First-principles data

Crystal, Symmetry, System, Theory, Remark, Result
Ag2BaGa4Pd, "R-3m, #166", "Ni_{Pd}, 1/4 substitution", HISS, -, density of states within about 0.4 eV of the Fermi energy 0.325 states/eV per atom
CoLaNaO6W, "P21/m, #11", "Vac_{Na}^{0}, 40 atoms/cell", PBEsol, -, density of states within about 0.4 eV of the Fermi energy 0.367 states/eV per atom; spin polarisation near the Fermi level -85.20 %; total spin moment per cell 13 μB; maximum local spin moment 2.630 μB
HfSiW, "Pnma, #62", "Vac_{Hf}^{0}, 24-atom supercell, referenced to the pure elements", rev-vdW-DF2, doubtful: it includes the strain energy of another functional's geometry, formation energy 3.92 eV
IrRhW, "P21/m, #11", "(010) surface, film thickness 6.5 Å", HSE06, -, theoretical electronic band gap 0.00 eV
Hf3Ru2Ni, P4/mmm, -, r2SCAN, -, elastic modulus C33 278.2 GPa; elastic modulus C44 73.70 GPa; ν (Hill average) 0.311; longitudinal sound speed in the polycrystalline material 4.729 km s⁻¹; transverse sound velocity v_t of the polycrystalline aggregate 2.475 km s⁻¹; Debye temperature Θ_D from the average sound velocity 323.6 K
Br6GeMn2, "C2/m, #12", -, rVV10, "doubtful: differences from other cells or methods may come from unequal k-meshes, smearings or other settings", directionally averaged hole effective mass (harmonic mean) 3.740 m_0
NbPdTa, "P4/nmm, #129", -, PBEsol, -, enthalpy of formation -0.27 eV atom⁻¹
AgCl7Rb2, "C2/m, #12", "(010) surface, film thickness 6.9 Å", HSE06, -, VBM depth below vacuum 7.76 eV